Simulation summary

Within r²SCAN, TlCuZrSe₃ (thallium copper zirconium selenide) in Cmcm, no. 63 is found to have an enthalpy of formation of -1.03 eV per atom.